hcp Y in P63/mmc by BLYP -> average DOS within approximately ±0.2 eV of the Fermi level 2.058 states/eV per atom, average band velocity magnitude at EF 2.469 10⁵ m/s
La3CoBr3 in Pm-3m by AM05 -> average DOS within approximately ±0.2 eV of the Fermi level 1.058 states/eV per atom
RuNiAl2 in P4/mmm by WC -> average DOS within approximately ±0.2 eV of the Fermi level 0.352 states/eV per atom, average band velocity magnitude at EF 5.282 10⁵ m/s
ordered Hf0.25Ti0.75Si in Pmmm by r2SCAN -> average DOS within approximately ±0.2 eV of the Fermi level 0.487 states/eV per atom